BaCuBiSe3(010) slab (space group P21/m, no. 11), film thickness 10.4 Å by HSEsol -> E_vac − E_VBM 4.76 eV
Ag2TeS3 (space group Cc), (010) surface, 5.7 Å film by HSE06 -> E_vac − E_VBM 5.96 eV
In5PAs2Sb2 (space group Imm2), (100) surface, 6.6 Å film by HISS+SOC -> E_vac − E_VBM 5.36 eV
Sr2CuCrO3S (space group P4/nmm), (100) surface, 5.8 Å film by HSE06 -> E_vac − E_VBM 3.80 eV
Mg2CdZn2S5(100) slab (space group I-4m2, no. 119), film thickness 5.9 Å by AM05 -> E_vac − E_VBM 5.63 eV
phenacite-type germanium nitride(10-10) slab, film thickness 13.9 Å by PBEsol -> E_vac − E_VBM 6.89 eV
Na2ZrSe3(010) slab (space group C2/m, no. 12), film thickness 17.9 Å by mBEEF -> E_vac − E_VBM 6.09 eV
In2GaAlS6(110) slab (space group C2/c, no. 15), film thickness 8.3 Å by PBEsol -> E_vac − E_VBM 6.21 eV